compound & space group & case & theory & remark & substitution energy E$_{sub}$ [eV] \\
\hline
tetragonal BiGaIn$_{6}$ & #123 & mercury substituting for indium (Hg$_\text{In}$) (next to 4 Ga and 8 In), substitution level 1/24 & HSE06 & doubtful: it includes the strain energy of another functional's geometry & -0.12 \\
monoclinic Mo$_{5}$Ta$_{3}$C$_{4}$N$_{4}$ & #8 & boron substituting for carbon (B$_\text{C}$) (site 3 of 3), substitution level 1/8 & r²SCAN+SOC & doubtful: it includes the strain energy of another functional's geometry & 0.53 \\